formula	space group	functional	formation energy from the elements [eV/atom]
monoclinic LaMgNiN3	P21/m, monoclinic	r²SCAN	-0.71